With MACE-MPA-0 (machine-learned potential), we obtain for Bi2RuAlO6 (R-3, rhombohedral) (ε_biax = +0.5% in the (0001) plane) an energy relative to the unstrained cell of 0.537 meV/atom and a mean in-plane stress, positive in tension of 1.407 GPa.
With r2SCAN, we obtain for RbMgCuTe2 (I-4m2, tetragonal) (uniaxial strain ε = +3% along [110]) (remark: doubtful) a hole mass (harmonic mean over directions) of 0.667 m_e.
Calculations on Li3SbSe4 (I4/mmm, tetragonal) with r2SCAN yield a density of 4.627 g/cm³, a mean distance to the nearest neighbour of 2.687 Å, a lattice constant a of 5.495 Å, a lattice constant c of 10.90 Å and a mean distance from the Se site to its first shell of neighbours of 2.732 Å.
With revTPSS, we obtain for ZrTiFe2Ir2Al2 (P-4m2, tetragonal) (remark: doubtful) an electron effective mass of 0.29 m_e.
With PET-MAD-S 1.6 (machine-learned potential), we obtain for SnGe3Pb6 (I-4m2) (-1.5% biaxial strain in the (001) plane) a volume of 34.7 Å³/atom.
With rev-vdW-DF2, we obtain for Cu2VSeS3 (Cm, monoclinic) a formation energy of -0.54 eV/atom.
Calculations on NbMo5N3 (P3m1) with HSE06 yield a density of states within about 0.2 eV of the Fermi level of 0.353 states/eV per atom.
With GFN1-xTB (tight binding), we obtain for Ga2Al3PAs4 (Imm2, orthorhombic) (remark: without LO-TO splitting) a highest zone-center phonon of 384 cm-1.
Calculations on CsPO2 (P3121) with r2SCAN yield an elastic Debye temperature of 186.6 K.
Calculations on La2Pd3CuGa4 (P-4m2) with vdW-DF-cx (remark: doubtful: it includes the strain energy of another functional's geometry) yield a formation energy of -0.70 eV/atom.
Calculations on SrSn3Ti4O12 (Amm2, orthorhombic) with r2SCAN yield a lattice constant a of 7.631 Å, a lattice constant b of 7.593 Å, a lattice constant c of 9.207 Å, a density of 5.150 g/cm³, a mean distance to the nearest neighbour of 1.960 Å and a shortest distance from Sn to its first shell of neighbours of 2.266 Å.
With r2SCAN, we obtain for A15 Mo3Al (uniaxial strain ε = +1% along [111]) a lattice constant a of 4.957 Å, a density of 8.584 g/cm³, a mean distance to the nearest neighbour of 2.550 Å, a shortest distance from Al to its first shell of neighbours of 2.763 Å, a longest distance from Al to its first shell of neighbours of 2.779 Å and a mean transverse strain of -0.292 %. Measurements on unstrained Mo3Al (A15, Pm-3n) find a = 4.95 Å. Measurements on unstrained Mo3Al (Pm-3n) find a density of 8.619 g/cm³ (X-ray).
Calculations on V2TaNbO8 (Pnc2, orthorhombic) (under an applied pressure of 12 GPa) with PBEsol yield a density of states within about 0.4 eV of the Fermi level of 0.354 states/eV per atom and a spin polarisation near the Fermi level of 49.94 %.
Calculations on ordered Cr3Sn0.5Si0.5 (P-3, trigonal) with LDA (remark: doubtful: it includes the strain energy of another functional's geometry) yield a formation energy of -0.03 eV/atom.
Calculations on ordered Hf0.5Ti2.5Sn2 (P4/m, tetragonal) with HSE06 yield a density of states within about 0.2 eV of the Fermi level of 0.596 states/eV per atom.
Calculations on HfS2 (R-3m) with rev-vdW-DF2 yield a shear modulus (Hill average) of 22.20 GPa, a Young's modulus (Hill average) of 55.79 GPa, an elastic constant C11 of 142.2 GPa, an elastic constant C12 of 28.15 GPa and an elastic constant C13 of 9.34 GPa.
Calculations on PbMgSe2 (Pmc21, orthorhombic) (in the unit cell of PbCdSe2) with PBEsol yield a theoretical band gap of 1.63 eV.
Calculations on W2Ru3Ni (Cm, monoclinic) (ε_biax = +2.4% in the (100) plane) with optPBE-vdW yield a volume of 14.8 Å³/atom.
Calculations on BaY2O2 (I4/mmm, tetragonal) with SevenNet-l3i5 (machine-learned potential) (remark: doubtful: it relaxed to a cell whose proportions differ from the given one's by over 8%) yield a volume of 28.0 Å³/atom.
With PBEsol+SOC, we obtain for Cr5Fe3 (Cmmm, orthorhombic) a magnetic moment of 0.67 μB/atom.
Calculations on MgAl2GeO6 (P-3m1, trigonal) (-2.4% biaxial strain in (0001), no Poisson relaxation) with rev-vdW-DF2 (remark: doubtful: the gap is so narrow that the bands may be inverted) yield an electron effective mass of 0.43 m_e.
With HSE06, we obtain for Ta5Se4 (I4/m) a density of states within about 0.2 eV of the Fermi level of 0.359 states/eV per atom.
Calculations on CsBH2F2 (P1, triclinic) with SevenNet-l3i5 (machine-learned potential) yield a volume of 18.7 Å³/atom.
Calculations on ordered ScSe0.2Te0.8 (R-3m, rhombohedral) with r2SCAN+D3(BJ)-ATM yield a formation energy of -1.42 eV/atom.